r²SCAN predicts that tetragonal AgLaSb2 (P4/nmm, No. 129) has a formation energy of -0.85 eV/atom. HSE gives gruzdevite (Cu6Hg3S12Sb4) a calculated least direct gap of 1.11 eV and a calculated band gap with spin-orbit coupling of 1.09 eV.